First-principles data

Formula; Space group; Functional; Minimum nearest-neighbour distance [Å]
AgCo2Cu; No. 8; PBEsol; 2.429